Calculated properties

r2SCAN+rVV10 predicts that the band of the C-C stretch of CH bonded to two C and Hf (mixed with the bend of CH bonded to two C and Hf; C-C stretch of CH3 bonded to C; the higher in wavenumber of 2 such; one mode per cell) at the reacting site after the step O-H* + Hf(MeCp)2Me(OMe) → O-Hf(MeCp)Me(OMe)* + MeCpH on alpha-cristobalite SiO2 (101) surface carrying 4.9 × 10¹⁴ single silanols/cm² (1.6 nm² surface cell) (remark: not checked against measurements; the product may have lower forms) has an infrared intensity (per cell, field normal to the surface) of 2.4 km/mol.

r2SCAN predicts that an O atom (bonded to 3 In and 1 Zn at 2.03 to 2.28 Å) in amorphous In-Ga-Zn-O (In:Ga:Zn = 10:1:1) (defect-free quenched configuration #5) (remark: such values missed their lab check; a learned potential made the glass) has a quadrupole coupling C_Q of ¹⁷O of -3.07 MHz and a field-gradient asymmetry η of 0.75.

LAK on r2SCAN geometries predicts that an In atom (with a share of the trapped electrons; neighbours O at 2.07, 2.27, 2.30 and 2.46 Å; nearest metal Zn at 2.55 Å; 1.92 Å from the defect) at an O vacancy holding one H (charge -1; as H on metal; the missing O was bonded to 2 In and 2 Zn; nearest metals Zn at 1.7 Å, In at 1.9 Å, Zn at 2.2 Å, In at 2.4 Å and Zn at 3.3 Å) in amorphous In-Ga-Zn-O (In:Ga:Zn = 3:1:1) (remark: such values missed their lab check, which had only other elements; a learned potential made the glass; it may ionize in a larger cell; metals trap two of the electrons, and in HSE06 such forms are almost never as stable as charge +1) has a quadrupole coupling C_Q of ¹¹⁵In of -465 MHz and a field-gradient asymmetry η of 0.43.

PBEsol on r2SCAN geometries gives titanium interstitial in amorphous W39Si23N38 (largest-void insertion with ionic relaxation, mean of the per-site values) (remark: the same calculation in r2SCAN missed its lab check; a learned potential made the glass; the glass settled further at some sites; single hops understate the barrier to diffusion) a barrier of the easiest single hop of 1.85 eV.

LAK on r2SCAN geometries predicts that an O atom (bonded to 4 In; 3.43 Å from the defect) at an O vacancy holding one H (charge -1; as H on metal; the missing O was bonded to 3 In; nearest metals In at 1.4 Å, In at 2.2 Å, In at 2.6 Å, In at 3.6 Å and Ga at 3.8 Å) in amorphous In-Ga-Zn-O (In:Ga:Zn = 4:1:1) (remark: such values missed their lab check; a learned potential made the glass; metals trap two of the electrons, and in HSE06 such forms are almost never as stable as charge +1; includes a lasting rearrangement of the glass) has a quadrupole coupling C_Q of ¹⁷O of -1.19 MHz.

r2SCAN gives solute Ge atoms in hexagonal zirconium (#194) (remark: this method missed its lab check on differences between solutes) an equilibrium activation energy of diffusion by vacancies, from its most stable site of 3.17 eV.

r2SCAN ΔSCF on r2SCAN+rVV10 geometries predicts that a surface O atom (bonded to H and Zn, and to Cl of the adsorbate; donating an H bond to O; 0.5 Å above the adsorbate-free surface's top heavy atom) beside intact adsorbed ClF3 on hydroxylated wurtzite ZnO(0001), with 5.6 bridging OH per nm² (coverage 0.92 per nm²) (remark: its lab check passed, but had no case like this; the slab has an unscreened polarization field; partly dissociated, with a bond stretched by over 18%; the slab's own field lowers the top's lines by roughly 0.2 eV against the substrate's; at best metastable, as a reacted form is lower; a bond of the surface opens) has a core-level O 1s binding energy (from the vacuum level of the adsorbate-free surface, calibrated to one measured line) of 535.34 eV, a core-level O 1s binding-energy shift (relative to the substrate's own line) of 2.06 eV and an initial-state part of the O 1s shift (relative to the substrate's own line) of 1.60 eV.

harmonic transition-state theory on RPBE//rev-vdW-DF2 gives the fragmentation of surface-bound Al(CH3)3 into Al(CH3)2 and CH3 adsorbates on Al-terminated RuAl(100) after preadsorption of 13.0 × 10¹⁴ F atoms/cm² (supercell area of 1.07 nm²) (remark: the surface itself rearranges; the layer rearranges into a higher form than its reference, and a lower one may exist; any barrier to entering the layer is left out; an earlier saddle may be higher) a log10 of the reaction probability per collision from the gas (300 °C, if the layer doesn't block it) of -9.4.

r2SCAN ΔSCF on r2SCAN+rVV10 geometries gives a C atom (in C2H5O; bonded to 3 H and C) of reacted EtOH (split into C2H5O (on Y) and H (on O)) on bare (111) slab of bixbyite-phase Y2O3 (0.52 nm⁻² coverage) (remark: not checked against measurements; other products may be lower) a core-level C 1s binding-energy shift (relative to C bonded to 3 H and C in gaseous EtOH) of -0.54 eV, an initial-state part of the C 1s shift (relative to C bonded to 3 H and C in gaseous EtOH) of 0.86 eV and a final-state (screening) part of the C 1s shift (relative to C bonded to 3 H and C in gaseous EtOH) of -1.40 eV.

PBE0-D3(BJ)//ωB97X-D3(BJ) predicts that the homogeneous gas-phase protolytic reaction between Sn(CH3)3(NH2) and NH3 producing Sn(CH3)2(NH2)2 and CH4 has a reaction enthalpy at 298 K of -22.6 kJ/mol.

r2SCAN gives a Cl atom occupying a P lattice site in zinc-blende gallium phosphide (spin state with total moment 0 μB for defect charge +2 and 1 μB for defect charge +1) (remark: one charge is never the lowest (negative U); such barriers missed their lab check, and real ones can be far lower) a classical capture barrier from the configuration-coordinate curves (electron capture at charge +2) of 1.65 eV and a Marcus capture barrier (electron capture at charge +2) of 1.19 eV.

r2SCAN on HSE06 geometries predicts that the H–Na complex (H_i–Na_Mg) in cubic magnesium oxide (#225) (S = 1/2 center, net charge -1, symmetry ~C3v) (remark: this charge is never the stable one) has a net spin on all the H atoms of 0.52 electrons, a net spin on all the Mg atoms of 0.02 electrons, a net spin on all the Na atoms of 0.00 electrons and a net spin on all the O atoms of 0.45 electrons.